- PS3F in Pc, #7: PBEsol+D3(BJ) (remark: doubtful: it includes the strain energy of another functional's geometry) E_form -0.71 eV per atom
- Hg4KRbCs6P4 in Cm, #8: HSE electron effective mass 0.95 m_0
- B2ClBr5 in Pm, at 1 GPa: DSH calculated bandgap 6.63 eV
- MnFe4Pt15 in P4/mmm: PET-OMat-S (machine-learned potential) (remark: without LO-TO splitting) highest-frequency Γ mode without LO–TO splitting 199 cm^-1
- GaYB2O6 in R-3, #148: HSE12s electron effective mass 0.63 m_0
- Fe6AlSnC2 in I4/mmm: r²SCAN volume 11.4 Å3/atom
- GaHg3Sr in I4mm, #107: GGA-PBEsol N(E) within ~0.2 eV of EF 0.437 states/eV per atom
- Ti2Cl3Br3 in Amm2, #38, +3% biaxial (010) strain at constant perpendicular cell length: rev-vdW-DF2 lowest photon energy hν with α ≥ 10 μm⁻¹ 1.019 eV, R(589 nm) 15.52 %, index of refraction at 589 nm 2.259, extinction coefficient k at 589 nm 0.274, index of refraction at 193 nm 1.608, extinction coefficient k at 193 nm 1.034
- AlLiPdSc in F-43m, #216, at the lattice parameters of ScNiLiAl: r²SCAN bulk modulus B 141 GPa
- RbCs2AsF6 in Fm-3m, #225, -1.2% (110) biaxial strain: GGA-PBEsol volume 20.5 Å3/atom
- ScHfGa in P4/nmm, on the lattice of ScHfSn: vdW-DF-C09 N(E) within ~0.2 eV of EF 0.926 states/eV per atom
- Ir3Cr in Pm-3m, #221, uniaxially strained by +0.75% along [111]: DFT-LDA volume 13.4 Å3/atom
- Cs2Na2HfSe4 in C222, on the lattice of Cs2Ag2HfSe4: r²SCAN calculated bandgap 2.86 eV
- C3H4I2O2 in P21/c, #14, under 0.5 GPa pressure: DFT-LDA mh* (harmonic average over directions) 2.312 m_0
- TiZr3C2Ge2 in P3m1, #156: PET-MAD-S 1.6 (machine-learned potential) volume 15.7 Å3/atom
- Ga3Co2Ta3 in P-62m, #189: PET-OMat-S (machine-learned potential) C44 99.66 GPa, ν_VRH 0.331, polycrystalline P-wave velocity 4.655 km s⁻¹, transverse acoustic velocity vT in polycrystalline form 2.340 km s⁻¹, Debye temperature from elastic constants 314.6 K